Crystal	Symmetry	Case	Method	Computed band gap [eV]
Li2BaSiO4	I-42m	-	HSE06	6.41
Ge₅Si₈C	#160	-1% (0001) biaxial strain	r2SCAN	0.00
ordered WSe₀.₂₅Te₁.₇₅	#6	-	rev-vdW-DF2	0.78
MgBeZn₄S₆	#8	-	r2SCANh	3.89
Y2TaNbN4O2	Pm	-	HSE06	3.40
NbW₃SSe₇	#156	under 1.5 GPa pressure	r2SCAN+D3(BJ)	0.00
Hf₄MgC₂As	#187	uniaxially strained by +1.6% along [0001]	LDA	0.00
MoW₃NiSi₇	#25	-	LDA	0.00
NpRh2Ge2	I4/mmm	+4.5% uniaxial strain along [001], other dimensions held	r2SCAN	0.00
C₈H₆N₂O₂Te₄	#2	under 8 GPa pressure	TASK	0.00
Cd4In2AsPN8	Pm	on the lattice of Zn4In2AsPN8	HSE06	2.12
FeRuN4	P21212	-	HSEsol	0.00
C₂Cl₄N₃P	#63	under 6 GPa pressure	LDA	3.16
ZrAl₆	#12	-	r2SCAN	0.00
ZrFeRhGa	F-43m	-	r2SCAN	0.00
Zr2Ti2W3N7	R3m	-	HSE06	0.00